DFT results

When Zn5Cu4 (I4/mmm) (at 4 GPa) is calculated with SevenNet-l3i5 (machine-learned potential) (remark: doubtful: it relaxed to a cell whose proportions differ from the given one's by over 8%; without LO-TO splitting), the highest Γ-point phonon frequency is 208 1/cm.